DFT results

PET-OMAD-S (machine-learned potential) predicts that ordered Mg0.5Cd0.5In2Se4 [F-43m] has a polycrystalline longitudinal sound velocity of 3.557 km/s, a transverse acoustic velocity v_T in polycrystalline form of 1.390 km/s and a Debye temperature Θ_D from the average sound velocity of 158.3 K.

r2SCAN+rVV10 gives InVS2Se2 [P3m1] a magnetization M of 0.2 μB per atom.

revPBE predicts that ordered HgS0.5Se0.5 [R-3m] (same cell size and shape as Pb2SSe) has a near-Fermi-level density of states (DOS, window half-width ≈ 0.2 eV) of 0.581 states/eV per atom and a ⟨v_F⟩ of 3.714 10⁵ m/s.

PET-MAD-S 1.6 (machine-learned potential) gives Hg6S5Se [P3m1] (remark: without LO-TO splitting) a maximum zone-center phonon frequency (no LO-TO splitting) of 275 1/cm.

DFT-PBEsol predicts that NiAs-type NiBi [P63/mmc] has a near-Fermi-level density of states (DOS, window half-width ≈ 0.2 eV) of 0.637 states/eV per atom and a ⟨v_F⟩ of 6.285 10⁵ m/s.

DFT-PBEsol predicts that TiIrAl2 [I4/mmm] (remark: doubtful: it includes the strain energy of another functional's geometry) has a formation enthalpy of -0.6 eV per atom.

DFT-PBEsol gives ordered W0.5Mo0.5STe [P-6m2] a calculated E_g of 0.0 eV.

PBE+D3(BJ) gives SbSBr (antimony sulfobromide) [Pnma] ((100) biaxial strain, ε = -1.2%) a calculated smallest direct gap of 1.840 eV. In experiments on unstrained SbSBr (Pnma), the band gap is 2.2 eV (single crystal, photoconductivity spectrum).

DFT (LDA) predicts that NiCoO2 (nickel cobalt oxide) [R-3m] (same cell size and shape as PtCoO2) has a ⟨v_F⟩ of 1.622 10⁵ m/s and a maximum local spin moment of 0.001 μB.

DFT-PBEsol predicts that B19′ NiTi has a near-Fermi-level density of states (DOS, window half-width ≈ 0.2 eV) of 0.712 states/eV per atom and a ⟨v_F⟩ of 1.994 10⁵ m/s.

rVV10 predicts that CuSe [Fm-3m] has a near-Fermi-level density of states (DOS, window half-width ≈ 0.2 eV) of 0.505 states/eV per atom and a ⟨v_F⟩ of 8.412 10⁵ m/s.

DFT-PBE gives Bi2FeAlO6 (bismuth iron aluminum oxide) [R3] ((11-20) biaxial strain, ε = +2.4%) a cell volume per atom of 13 Å^3/atom.

DFT-PBEsol predicts that w-boron nitride [P63mc] ((0001) biaxial strain, ε = +1.5%) has a lowest zone-centre optic mode frequency (negative when imaginary) of 467.0 1/cm and a mean high-frequency relative permittivity of 4.599. Experimentally, unstrained BN (phase not stated) has an electronic permittivity of 4.5.

DFT-PBEsol gives WMo5N6 (tungsten molybdenum nitride) [C2/m] (uniaxial strain ε = +2% along [010]) a lattice parameter along the a axis of 14.63 Å, a b lattice parameter of 2.883 Å, a unit-cell edge length c of 5.636 Å, a density ρ of 10.45 g/cm3, a mean nearest-neighbour distance of 2.155 Å and a d_min(W–first shell) of 2.149 Å.

HSE06@PBE predicts that double perovskite LiBa2ReO6 has a calculated E_g of 3.6 eV.

DFT (r2SCAN) predicts that Ni3B (trinickel boride) [Pnma] (uniaxially strained by +2.4% along [010], zero transverse strain) has a mean nearest-neighbour distance of 2.014 Å, a d_min(B–first shell) of 2.012 Å and a largest B–ligand distance in the first coordination shell of 2.334 Å.

DFT (r2SCAN) predicts that Sr2Nb2O7 (strontium pyroniobate) [Cmc21] (-1.5% biaxial strain parallel to (100), zero out-of-plane strain) has a strain energy E_s of 4.897 meV/atom and an avg. in-plane stress (+ = tension) of -3.463 GPa.

AM05 gives Pb3HfTi2O9 (lead hafnium titanium oxide) [Cmmm] a calculated smallest direct gap of 2.108 eV.

MACE-MPA-0 (machine-learned potential) predicts that Ba3PbHf2O9 (barium lead hafnium oxide) [P4/mmm] has a c44 of 71.92 GPa.

vdW-DF2 predicts that AuIn4 [Ccce] (-1% biaxial strain in the (010) plane) has a cell volume per atom of 31 Å^3/atom.

SevenNet-l3i5 (machine-learned potential) predicts that TaSnS4 (tantalum tin sulfide) [P2/m] (remark: doubtful: it includes the strain energy of another functional's geometry) has a formation enthalpy of -0.7 eV per atom.

WC gives intermetallic Li2LaCd [Fm-3m] a near-Fermi-level density of states (DOS, window half-width ≈ 0.2 eV) of 1.160 states/eV per atom and a ⟨v_F⟩ of 2.618 10⁵ m/s.

PBE+D3(BJ) predicts that ordered In0.25Ga0.75Se [P3m1] has a cell volume per atom of 26 Å^3/atom.

optB88-vdW gives ordered Cd0.8Zn0.2Te [Imm2] ((001) biaxial strain, ε = -3%) an average electron effective mass of 0.05 m_e.

rigid-ion Morse (force field) predicts that ordered MgGe0.5Si0.5O3 [R3] (remark: without LO-TO splitting) has a maximum zone-center phonon frequency (no LO-TO splitting) of 892 1/cm.

PW91 gives BePbAs2 (beryllium lead arsenide) [R3m] (uniaxial strain ε = -1.2% along [11-20]) a near-Fermi-level density of states (DOS, window half-width ≈ 0.2 eV) of 0.128 states/eV per atom.

DFT-PBE gives orthorhombic perovskite yttrium scandate a formation enthalpy of -3.6 eV per atom.

DFT-PBE predicts that Ge (germanium) [Ia-3] ((110) biaxial strain, ε = +3%) has a near-Fermi-level density of states (DOS, window half-width ≈ 0.2 eV) of 0.221 states/eV per atom, a strain energy E_s of 14.06 meV/atom and an avg. in-plane stress (+ = tension) of 3.179 GPa.

PET-MAD-S 1.6 (machine-learned potential) predicts that Na3Cl2I [P-3m1] (+2.4% biaxial strain parallel to (0001), zero out-of-plane strain) (remark: without LO-TO splitting) has a maximum zone-center phonon frequency (no LO-TO splitting) of 201 1/cm.

PET-OMAD-S (machine-learned potential) gives ordered SnS0.125Te0.875 [Pmmm] a Hill-averaged shear modulus G_H of 22.17 GPa and a Young's modulus (Voigt–Reuss–Hill average) of 57.97 GPa.

PET-OMat-S (machine-learned potential) gives Fe4CoPt3 [I4/mmm] (+1.2% biaxial strain in the (001) plane) a strain energy E_s of 1.751 meV/atom and an avg. in-plane stress (+ = tension) of 1.760 GPa.

PET-OMat-S (machine-learned potential) predicts that intermetallic Fe4Co3Ni [Im-3m] has a bulk modulus of 167 GPa.